Simulation summary

orthorhombic ordered Mg0.5Hg0.5S in Pmn21
functional: r²SCAN+SOC
formation enthalpy: -0.95 eV/atom

tetragonal LiBa2 in I4/mcm
functional: OFR2
remark: doubtful: it includes the strain energy of another functional's geometry
formation enthalpy: 0.03 eV/atom